First-principles data

With HSE06, we obtain for the v_O–La_Zr pair in HfZrO4 (HZO) in Pc, #7 (polar orthorhombic phase, Hf and Zr in alternate (001) planes, charge 0, spin 1/2, on the O site with 1 Hf and 2 Zr at a mean 2.11 Å, about C1 symmetry, nucleus: O with 2 Zr at 2.11 to 2.34 Å and 2 Hf at 2.16 to 2.20 Å, 2.2 Å from the atom with the most spin) an isotropic ¹⁷O hyperfine coupling a of -14.6 MHz, an axial ¹⁷O hyperfine coupling b (A∥ = a + 2b) of -5.27 MHz, a quadrupole coupling eQVzz/h of ¹⁷O of -0.82 MHz, a field-gradient asymmetry η of 0.88, a net spin on the atom (in its Voronoi cell) of 0.082 electrons and a net s spin on the atom (in its PAW sphere) of 0.002 electrons.
Calculations on a single Co adatom at a close-packed step on the Ag(100) surface with PBEsol (remark: the same calculation in r2SCAN+rVV10 missed its lab check on metal adatoms) yield an adsorption energy at the step's foot, from the free atom (negative if bound) of -3.515 eV.
Calculations on the etch step (*O)SiF2(CH3) + HF(g) + H2O(g) → *OH + H2O(g) + SiF3(CH3)(g) (HF breaking the last Si-O back bond, with H2O as the proton's relay) on hydroxylated α-cristobalite SiO2(101) (4.9 OH/nm², single silanols) (computational cell spanning 1.63 nm² in the surface plane) with r2SCAN+rVV10 yield a length of the new O-H bond in the product of 0.96 Å.
Calculations on the O_i–Hf_La pair in hexagonal lanthana (charge +2, spin 1/2, about C1 symmetry, nucleus: La with 8 O at 2.34 to 3.14 Å, 4.88 Å from the atom with the most spin) with HSE06 yield a net spin on the atom (in its Voronoi cell) of 0.002 electrons and a net p spin on the atom (in its PAW sphere) of 0.002 electrons.
With transition-state theory with Eckart tunneling on PBE0-D3(BJ)//ωB97X-D3(BJ), we obtain for the gas-phase formation of TiCl2I2 and HI from TiClI3 and HCl by protonolysis (remark: the same calculation in ωB97M-V missed its lab check on rates) a log10 of the rate constant in cm³ molecule⁻¹ s⁻¹ (100 °C, high-pressure limit) of -18.7, a log10 of the rate constant in cm³ molecule⁻¹ s⁻¹ (200 °C, high-pressure limit) of -17.4, a log10 of the rate constant in cm³ molecule⁻¹ s⁻¹ (300 °C, high-pressure limit) of -16.5 and a log10 of the rate constant in cm³ molecule⁻¹ s⁻¹ (400 °C, high-pressure limit) of -15.8.
Calculations on the reaction Hf(CH3O)(MeCp)2N* → Hf(CH3O)(MeCp)2* + N* on Hf/N-terminated HfN(100) with rev-vdW-DF2 yield a Hf-N distance in the transition state (breaking bond) of 3.21 Å, a magnitude of the transition state's imaginary frequency (rigid slab) of 16 cm-1, a net Bader charge on the adsorbate in the transition state of -1.72 e and a zero-point correction to the forward barrier of -0.06 eV.
Calculations on a surface Zr atom (bonded to 7 O, and to F of the adsorbate; 1.6 Å below the adsorbate-free surface's top heavy atom) beside intact adsorbed WF6 on hydroxylated monoclinic ZrO2 (-111) facet with 4.5 μ-OH groups per nm² (coverage = 0.75/nm2) with PBEsol ΔSCF on r2SCAN+rVV10 geometries (remark: its lab check passed, but had no case like this; its calibration, in a metal, may not carry over; a bond of the surface opens; less sure for a transition metal in a compound) yield a core-level Zr 3d5/2 binding energy (from the vacuum level of the adsorbate-free surface, calibrated to one measured line) of 186.22 eV.
With HSEsol, we obtain for Be on B's site next to a vacancy of B in cubic BAs in F-43m (in its lowest form at each charge) (remark: the spin is unsure; not checked against measurements) a relaxation volume (charge -1, Fermi level at the valence band top) of 1.5 Å³, a relaxation volume (charge -1, Fermi level at the conduction band bottom) of 2.5 Å³, a slope of the formation energy with tensile biaxial strain in the (001) plane (charge -1, Fermi level at the valence band top, minimum over orientations) of -113 meV/%, a slope of the formation energy with tensile biaxial strain in the (001) plane (charge -1, Fermi level at the valence band top, maximum over orientations) of 161 meV/%, a slope of the formation energy with tensile strain under uniaxial stress along [110] (charge -1, Fermi level at the valence band top, minimum over orientations) of -60 meV/% and a slope of the formation energy with tensile strain under uniaxial stress along [110] (charge -1, Fermi level at the valence band top, maximum over orientations) of 161 meV/%.